First-principles data

| formula | system | method | remark | ΔE_rxn (to separated products) [eV] | reaction energy of the product desorption step [eV] | E_des of the product from its lowest-energy adsorbed state found [eV] |
|---|---|---|---|---|---|---|
| Rh(111) at a terrace loading of 4.0 F/nm² | etch step *RhF3 + *F → RhF4(g) (the Rh is an adatom, and takes F from the terrace), surface unit cell of 0.99 nm² | RPBE//r²SCAN+rVV10 | not checked against measurements; its electronic state is in doubt; r2SCAN+rVV10's magnetism here may be an artefact; the open-shell product is less sure | 2.11 | 2.11 | 2.22 |